First-principles data

compound & space group & method & remark & computed band-gap energy [eV] \\
\hline
In3Zn2Mg2 & Cmmm & r²SCAN & - & 0.00 \\
GaAgRb2F6 & Fm-3m & HSE06 & - & 4.50 \\
Fe3Li5O2F10 & P1 & HSE06 & - & 2.88 \\
FrRb2Br3 & P-3m1 & HSE06 & - & 5.28 \\
VNaK2I6 & R-3 & r²SCAN+U+rVV10 & - & 0.96 \\
Ni3CoY2Ge4 & P-4m2 & r²SCAN & - & 0.00 \\
KFrSb3 & Fmmm & r²SCAN+rVV10 & - & 0.00 \\
SnPd2Sr2 & C2/c & HSE06 & - & 0.00 \\
InZnPtZr & F-43m & r²SCAN & - & 0.00 \\
VO(SO4)·H2O & P2_12_12_1 & r²SCAN+U & - & 1.38 \\
NiPd2Te4 & C2/m & HSE06 & - & 0.00 \\
MgCO3·3H2O & P2_1/c & r²SCAN+rVV10 & - & 5.70 \\
V4Cu4SrBaO16 & I-42d & HSE06 & - & 3.55 \\
CoCu2GeSe4 & I-4 & HSE06 & - & 1.29 \\
RuNiSc & Imma & r²SCAN & - & 0.00 \\
YCa5Te6 & C2/m & r²SCAN+rVV10 & - & 0.00 \\
SnPt6Pd2 & P4_2/mnm & r²SCAN & - & 0.00 \\
ZnMn6Ge6 & P6/mmm & r²SCAN & - & 0.00 \\
UCuAg2Cl8 & P2/m & HSE06 & - & 1.12 \\
Li4GaF7 & F-43m & HSE06 & - & 8.75 \\
FeLuRbO3 & Cmcm & HSE06 & - & 2.43 \\
PuFr2Te3 & C2/m & r²SCAN+rVV10 & - & 0.21 \\
VLaCa2N4 & Pmn2_1 & HSE06 & - & 2.77 \\
WCsO2F3 & Imma & HSE06 & - & 5.78 \\
K2CsOI & P4/mmm & HSE06 & - & 1.67 \\
Ca3Bi2 & P-3m1 & r²SCAN+rVV10 & - & 1.02 \\
YBa2CsBr8 & P2/m & HSE06 & - & 4.82 \\
Ti5Nb2Co2Zn & P4/mbm & r²SCAN & - & 0.00 \\
C16H20N8O8Zn & P-1 & HSE06 & - & 3.91 \\
BiAg2BaF8 & Pmn2_1 & HSE06 & - & 0.00 \\
DyI3O9 & P2_1/c & r²SCAN & 4f levels left out & 4.03 \\
W3Te2Se4 & P3m1 & HSE06 & - & 1.09 \\